Computed values

HSE run on cubic intermetallic Hg3Tl (Pm-3m), r2SCAN-relaxed structure finished: product ρλ of resistivity and mean free path (constant mean free path) = 14.1 ×10⁻¹⁶ Ω m²
r2SCAN with HSE06 band edges run on monoclinic yttrium aluminum nitride (YAl3N4) (Cm), B substitutional on Y (B_Y), alloy with ordered site occupancies (remark: the host's gap may be too narrow) finished: transition level above valence band (+2/0) = 1.07 eV, transition level below conduction band (+2/0) = 2.64 eV
ωB97X-D3(BJ) run on gas-phase oxidative addition Ru(PhEt) + CH3CH2I → Ru(C2H5)(PhEt)I, PhEt: ethylbenzene finished: C-I distance (broken bond, in the product) = 3.28 Å, C-I Mayer bond order (broken bond, in the product) = 0.00, Ru-C distance (new bond in the product) = 2.05 Å, Ru-C Mayer bond order (new bond in the product) = 0.92, Ru-I distance (new bond in the product) = 2.66 Å, Ru-I Mayer bond order (new bond in the product) = 0.85
r2SCAN+rVV10//rev-vdW-DF2 run on surface reaction CH2CHC* → CHCHC* + H* on the Si-terminated PtSi(011) surface (axes b < a < c) (remark: not checked against measurements) finished: reaction energy (each species adsorbed separately) = 0.53 eV
ωB97M-V/SMD//B3LYP-D4 run on the aqueous oxidation of the Si-Si bond of SiH2-SiH2 in the ring SiH2(SiH2)4 (a cluster model of amorphous silicon) by HO2⁻, 3 further explicit waters, etchant at 1 mol/L, multistep oxidation (remark: this method missed its lab check) finished: electronic energy of the reactant complex relative to the separated reactants = -43.4 kJ/mol, electronic energy of the first transition state relative to the separated reactants (Si-O forms) = -33.8 kJ/mol, electronic energy of the intermediate relative to the separated reactants (adduct) = -47.0 kJ/mol, electronic energy of the second transition state relative to the separated reactants (Si-O forms, Si-Si breaks, O-O breaks and H transfer) = -1.3 kJ/mol, electronic energy of the product complex relative to the separated reactants = -554.8 kJ/mol
rev-vdW-DF2 run on copper cluster (n = 3) on a bare InP(110) substrate, most stable configuration found, no reaction with the surface (remark: the same calculation in r2SCAN+rVV10 missed its lab check; an atom lies within the surface; may include a change of the surface itself; includes the cost of raising sunken adatoms to the surface; rests on an intact structure that is metastable against reacting with the surface; a cluster reacted with the surface in this method; the flat form isn't level) finished: binding energy per atom against isolated adatoms (positive if bound) = 0.47 eV, energy to detach one atom as an isolated adatom = 0.36 eV
GGA-PBEsol run on vacancy-compensated Mg-doped Pca2₁ ZrO2, Mg on 3.12% of cation sites and vacancies on 1.56% of O sites, epitaxially strained to the (001) plane of the polar phase at -1% biaxial strain, in its own lowest-energy orientation, single Zr31MgO63 SQS (remark: not checked against measurements) finished: energy relative to the polar Pca21 film = 0.0 meV per formula unit
ωB97M-V//r2SCAN+rVV10 run on CF3 on am-SiO2 with a surface OH concentration of 4.1×10¹⁴ cm⁻², molecular adsorption, coverage 0.69 nm⁻² (remark: the same calculation in r2SCAN+rVV10 missed its lab check; one small patch, and a learned potential made the glass; the surface is metastable, as it has a lower form; at best metastable, as a reacted form is lower in r2SCAN+rVV10) finished: adsorption energy (negative if bound) = -0.34 eV
r²SCAN run on wurtzite AlN with Ca on 8.33% of the cation sites and Ta on 4.17% of the cation sites, stress-free, one quasi-random Al42Ca4Ta2N48 cell, single domain (remark: the same calculation in r2SCAN+rVV10 missed its lab check) finished: piezoelectric constant d33 = 7.7 pm/V, piezoelectric constant d31 = -3.1 pm/V, piezoelectric constant d15 = -3.0 pm/V, piezoelectric constant d33,f of a clamped film (along c) = 5.39 pm/V
HSE06 (relaxed in HSE06) run on one F atom replacing one O atom in amorphous In-Ga oxide (In:Ga atomic ratio 3:1), O site, first shell in the undefected cell: 2 Ga at 1.89, 1.98 Å + 2 In at 2.15, 2.45 Å (remark: a learned potential made the glass; not checked against measurements; one site in one model) finished: transition level below conduction band (+1/-1) = -1.56 eV
r²SCAN run on scandium-doped wurtzite AlN (50% of cation sites), zero stress, one Al24Sc24N48 SQS supercell, coherent switching path through the planar layered-hexagonal structure (remark: not checked against measurements) finished: switching barrier = 24.9 meV per formula unit, energy of the reversed state relative to the start, with the dopants left in place = 2.4 meV per formula unit
r2SCAN+rVV10 run on one Cr atom on a free-standing graphene monolayer with a divacancy and 4 substitutional N at its rim (remark: not checked against measurements; the atom falls into the opening, which then holds it; leaving the opening costs more) finished: barrier to pass through the sheet from where it lands = 0.00 eV
transition-state theory with Eckart tunneling on r2SCAN-D4//ωB97X-D3(BJ) run on the gas-phase abstraction WH2Cp2 + H → WHCp2 + H2 (remark: not checked against measurements; in ωB97M-V at 300 °C it's limited by collisions, so only an upper bound; overstated, as the saddle lies below the reactants; strong spin-orbit coupling is left out) finished: log10 of the rate constant in cm³ molecule⁻¹ s⁻¹ (100 °C, high-pressure limit) = -8.7, log10 of the rate constant in cm³ molecule⁻¹ s⁻¹ (200 °C, high-pressure limit) = -8.6, log10 of the rate constant in cm³ molecule⁻¹ s⁻¹ (300 °C, high-pressure limit) = -8.6, log10 of the rate constant in cm³ molecule⁻¹ s⁻¹ (400 °C, high-pressure limit) = -8.5
PBEsol ΔSCF on r2SCAN+rVV10 geometries run on Mo(110) with one threefold-site O atom per two top-layer Mo atoms (2×1 periodicity), surface Mo atom (bonded to 10 Mo, and to Cl of the adsorbate; 1.2 Å below the adsorbate-free surface's top heavy atom) beside reacted BCl3 (split into BCl2 (on Mo and O) and Cl (on Mo)), at a coverage of 0.89/nm² (remark: its lab check passed, but had no case like this; other products may be lower) finished: core-level Mo 3d5/2 binding energy (from the Fermi level, calibrated to one measured line) = 227.64 eV, core-level Mo 3d5/2 binding-energy shift (relative to the substrate's own line) = -0.26 eV
PBEsol (partly with r2SCAN force constants) + T-matrix and Boltzmann transport run on silicon, interstitial Mg atom (Mg_i), 1E20 defects/cc, defect charge +2, free-carrier scattering off (remark: the same calculation in r2SCAN missed its lab check on dopants that give free carriers) finished: reduction of the lattice thermal conductivity at 300 K = 27 %, added thermal resistivity at 300 K = 2.8 m K/kW
r2SCAN on HSE06 geometries run on 4H-silicon carbide, Cu substitutional on Si (Cu_Si), 4H polytype, charge +1, spin 1, on the hexagonal site of Si, about C1 symmetry, nucleus: Si with 4 C at 1.88 to 1.89 Å, 1.88 Å from the atom with the most spin finished: net spin on the atom (in its Voronoi cell) = 0.005 electrons